Calculated properties

1. otherwise clean Si(001)-2×1 with rebonded SB steps, reaction SiH2Cl* → SiH2* + Cl* (decomposition of an adsorbed fragment; the group's Cl moves to a surface Si atom that is three or more bonds from its site, and its Si atom bonds to a surface Si atom that is bonded to its site) at two neighbouring rebonded atoms at a step's foot (Si-SiH2Cl and Si-Cl), 4.73 nm² cell: transition-state theory on r2SCAN+rVV10 (remark: this method missed its lab check on barriers; a bare dimer is flat rather than buckled in some state; its electronic state is in doubt; the steps were kept buckled, though a level form with spins is lower in some methods) log10 of the rate constant of crossing the barrier in s⁻¹ (400 °C) 6.4, log10 of the rate constant of crossing the barrier in s⁻¹ (600 °C) 7.9, log10 of the rate constant of crossing the barrier in s⁻¹ (800 °C) 8.9, log10 of the rate constant of crossing the barrier in s⁻¹ (1000 °C) 9.5